DFT results

Crystal & Space group & Theory & Re ε$_{r}$ at 633 nm wavelength & Imaginary part of the dielectric constant at a wavelength of 633 nm \\
\hline
AlRh$_{3}$Zr$_{2}$ & P6$_{3}$/mmc & r2SCAN & -7.2 & 32 \\